DFT results

| crystal | case | theory | remark | E_des of the etch product [eV] |
|---|---|---|---|---|
| β-Ga2O3 (010), clean surface | reaction GaCl3(NH3)* + 3 H* (on O) → Ga vacancy holding 3 H + GaCl3(NH3)(g) at a top Ga atom (originally bonded to 3 O), cell area 1.37 nm² | ωB97M-V//r²SCAN+rVV10 | not checked against measurements; a state may be metastable; the surface is metastable, as it has a lower form | 3.08 |
| NiCl2(10-14) with one added NiCl2 unit | reaction Ni(TMEDA)* + 2 Cl* → NiCl2(TMEDA)(g) (TMEDA = tetramethylethylenediamine) at the added Ni atom (originally bonded to 4 Cl), cell area 1.44 nm² | r²SCAN+rVV10 | not checked against measurements | 1.47 |